First-principles data

According to DFT (r2SCAN), Cu$_8$K$_3$Se$_6$ (space group C2/m, #12) has a ρ × λ (worst axis) of 393 ×10⁻¹⁶ Ω m².
At the DFT (r2SCAN) level, In$_2$IrBa$_8$ (space group C2/m, #12) shows a ρ × λ (worst axis) of 93.3 ×10⁻¹⁶ Ω m² and a spin polarization of the current of 21 %.
At the DFT (r2SCAN) level, CuHoGe (space group P6$_3$mc, #186) shows a ρ × λ (worst axis) of 125 ×10⁻¹⁶ Ω m².
At the r2SCAN+rVV10 level, Sn$_2$AuAgTe$_4$ (space group P2/m, #10) shows a ρ × λ (worst axis) of 20.8 ×10⁻¹⁶ Ω m².